Simulation summary

compound	case	functional	remark	result
hydroxylated α-Al2O3(0001), with 15.3 bridging OH per nm²	C atom (in C10H24N3W; bonded to 3 H and N; one of 2 alike) of the adsorbed product of the step O-H* + W(NtBu)2(NMe2)2 → O-W(NtBu)2(NMe2)* + HNMe2, coverage 0.73 per nm²	HSE06 ΔSCF on r²SCAN+rVV10 geometries	not checked against measurements; the product may have lower forms	core-level C 1s binding-energy shift (relative to C bonded to 3 H and N in gaseous W(NtBu)2(NMe2)2) -1.42 eV
bare monoclinic HfO2(-111)	C atom (bonded to 2 F and C, and to Hf of the surface) of intact adsorbed hexafluorobutadiene, coverage 0.76 per nm²	r²SCAN ΔSCF on r²SCAN+rVV10 geometries	not checked against measurements; at best metastable, as a reacted form is lower	core-level C 1s binding-energy shift (relative to C bonded to 2 F and C in gaseous C4F6) -2.89 eV; initial-state part of the C 1s shift (relative to C bonded to 2 F and C in gaseous C4F6) -1.64 eV; final-state (screening) part of the C 1s shift (relative to C bonded to 2 F and C in gaseous C4F6) -1.25 eV